Calculated properties

Ba2Ca2SbAsO (I4mm)
functional: r2SCAN and r2SCAN+rVV10
remark: signs depend on the cell's orientation
electrons' part of the Pockels coefficient (r13): 0.85 pm/V
electrons' part of the Pockels coefficient (r33): -0.20 pm/V
electrons' part of the Pockels coefficient (r51): 1.05 pm/V

BaZnGeSe4 (Ama2)
functional: r2SCAN and r2SCAN+rVV10
remark: signs depend on the cell's orientation
electrons' part of the Pockels coefficient (r42): 3.23 pm/V
electrons' part of the Pockels coefficient (r51): -3.13 pm/V
electrons' part of the Pockels coefficient (r23): 3.99 pm/V
electrons' part of the Pockels coefficient (r13): -3.86 pm/V
electrons' part of the Pockels coefficient (r33): 0.07 pm/V

Cu2ZnSiTeS3 (Cm)
functional: r2SCAN meta-GGA
remark: signs depend on the cell's orientation
electrons' part of the Pockels coefficient (r51): -1.41 pm/V
electrons' part of the Pockels coefficient (r13): -1.47 pm/V
electrons' part of the Pockels coefficient (r53): -0.73 pm/V
electrons' part of the Pockels coefficient (r33): -1.04 pm/V
electrons' part of the Pockels coefficient (r31): -0.69 pm/V
electrons' part of the Pockels coefficient (r11): -0.24 pm/V

Cu4ZrS4 (I-42m)
functional: r2SCAN meta-GGA
remark: signs depend on the cell's orientation
electrons' part of the Pockels coefficient (r41): 4.22 pm/V
electrons' part of the Pockels coefficient (r63): 4.08 pm/V